Ti5Se4(110) slab [I4/m, #87], 20.3 Å thick film by OFR2 -> work function 3.51 eV
zinc carbodiimide [I-42d, #122] by DFT-HSE06 -> mean electron effective mass 0.79 m_e
RuTiSr3O7 [I4mm, #107], neutral missing Sr atom (VSr) (site 1 of 3), periodic cell with 48 atoms by DFT-HSE06 -> density of states within about 0.4 eV of the Fermi level 0.048 states/eV per atom, spin polarisation near the Fermi level -91.81 %, net spin moment of the cell 10 μB, largest spin moment on one atom 1.633 μB
TiSi2-type Al2Ru(010) slab, 10.0 Å thick film by TASK -> work function 4.69 eV